First-principles data

Calculations on Al_Si at the extrinsic Frank partial in Si (Fd-3m) (Burgers vector 1/3⟨111⟩, line along ⟨110⟩, fault plane (111), core structure: 5/7 ring, with every atom fourfold, one defect per 15.4 Å of line) with HSE06 on r2SCAN geometries (remark: the same calculation in r2SCAN missed its lab check) yield a binding energy to the dislocation (positive if they attract, Fermi level 0.19 eV above the valence band) of 1.18 eV and a binding energy to the dislocation (positive if they attract, Fermi level 0.8 eV above the valence band) of 0.69 eV.